When an adatom of O on free-standing monolayer GaS is calculated with HSE06 (remark: the same atoms are lower as another defect; such sites, shapes and spins missed their lab check), the total spin magnetization for charge state -2 is 0.0 Bohr magnetons, the nearest-neighbor O–S distance in charge state -2 is 1.60 Å, the vertical height of O above the outermost atomic layer of the monolayer, charge state -2 is 0.71 Å and the Bader charge on O (q = -2) is -1.26 e.
When zinc-blende-type Ga0.75Sc0.25N alloyed with La at a cation fraction of 12.5% (fully relaxed, single Ga30Sc12La6N48 SQS) is calculated with LDA (remark: not checked against measurements), the unit-cell edge length a is 4.663 Å.
When the gas-phase reaction WCl5 + H2O → WCl4(OH) + HCl is calculated with PBE0-D3(BJ) (remark: not checked against measurements; spin-orbit coupling is treated only roughly; the barrier from the reactants' complex may be much higher), the enthalpy of activation, ΔH‡, at T = 298 K for a single step, with separated reactants as the zero of enthalpy is 9.0 kJ mol⁻¹ and the activation entropy at 298 K and 1 bar for a single step, relative to separated reactants is -145 J/(mol K).
We ran ωB97M-V/SMD//B3LYP-D4 on the first intermediate in the aqueous cleavage of the Si-N bond of Si(NHSiH3)2(OH)-NHSiH3 (a cluster model of silicon nitride) by HF with H3PO4 (3 further explicit waters, etchant at 1 mol/L, its parts already together, associative path; at this point: adduct) and found that its WBI of the Si–N bond to the leaving group is 0.73, its IAO partial charge of the central Si is 1.75 e and its IAO partial charge of the leaving nitrogen atom is -1.16 e.
When the (H_{i} + v_{Al}) complex in α-alumina (net charge 0, spin quantum number 1, approx. C1 local symmetry) is calculated with PBEsol on HSE06 geometries (remark: the ground state is unsure), the combined contribution of all aluminum atoms to the net spin magnetisation is -0.01 electrons, the combined contribution of all hydrogen atoms to the net spin magnetisation is 0.00 electrons and the combined contribution of all oxygen atoms to the net spin magnetisation is 2.01 electrons.
We ran r2SCAN on r2SCAN+rVV10 geometries on a C atom (bonded to H, C and S; one of 2 alike) of intact adsorbed thiophene on adsorbate-free Cu(111) (adsorbate coverage of 1.14 per nm²) and found that its ground-state QTAIM charge of C is -0.38 e, its Q_Bader of C (final state, incl. core-hole charge) is -1.30 e and its gain in QTAIM electron population of the adsorbate due to the core hole (exaggerates the charge transfer) is 0.77.
When polar orthorhombic (Pca21) HfO2 with Sn on 12.5% of the cation sites (zero pressure, single Hf28Sn4O64 SQS realization, lowest switching path found with all atoms free to move independently, 32 f.u.) is calculated with LDA (remark: not checked against measurements; the saddle is unconfirmed), the ΔE_sw (switching barrier) is 86.0 meV per formula unit.
We ran PBEsol on Au migration by the interstitial mechanism in monoclinic HfO2 [P21/c] (path: the lowest for long-range travel, charge +3) (remark: not checked against measurements) and found that its activation barrier for hopping is 3.65 eV.
We ran PBE0-D3(BJ) on r2SCAN+rVV10 geometries on the reaction Hf-O + H2O → Hf-OH + H-O of one molecule with one Hf-O bond in non-crystalline Hf2Si2O5N2 (single site chosen for a low-energy product: bond length 1.96 Å, Hf under attack with 6 O neighbors, departing O with 2 Hf neighbors and a bond angle of 147°) (remark: the same calculation in r2SCAN+rVV10 missed its lab check on reaction energies; a learned potential made the glass; other bonds change too; the search is unsure in glasses with a metal; the attacked bond doesn't fully break) and found that its reaction energy relative to the gas-phase molecule and the pristine glass (negative = exothermic) is -2.24 eV.
We ran HSE06-D3(BJ)//r2SCAN+rVV10 on the etch step Cl2(g) → Cl (near the surface, with no covalent bond to it) + Cl (on a further Si), with none of the surface's bonds parted (the first reaction of Cl2 near the Si-Ge back bond of (*Ge)SiCl3; once the site has reacted with 2 Cl2; Ge in place of two of the site's Si neighbours) on Si(100)-(2×1):Cl with one Cl on each dimer atom (surface area of 1.18 nm² per cell) (remark: not checked against measurements; includes the strain of a crowded layer) and found that its adsorption energy before reaction (negative if bound) is -0.22 eV.
We ran rev-vdW-DF2 on N substituting for one Ti atom at a depth of 1.3 Å in Al-terminated γ-TiAl(110) (nitrogen sits off-site in the relaxed structure, indices in the four-atom cell basis) and found that its height of N relative to the top atomic plane of the clean surface is -2.60 Å, its shift of N from its lattice site is 1.88 Å, its nearest-neighbor N–Ti distance is 1.96 Å, its nearest-neighbor N–Al distance is 2.02 Å, its Bader effective charge of N is -2.04 e and its maximum displacement of the host atoms is 0.60 Å.
We ran r2SCAN+rVV10 on an inhibitor layer of butylphosphonic acid (bound by BuPO3H2 → PC4H10O3* + H*) on AlN(0001) with three NH2 and one NH3 per four surface Al atoms (surface cell area 1.00 nm², 1.0 molecules nm⁻²) (remark: one edge is a state of the slab's back; the polar slab has an unscreened field; this layer may not form) and found that its HOMO level of the slab relative to vacuum is -5.71 eV and its slab CBM position on the absolute (vacuum) energy scale is -3.04 eV.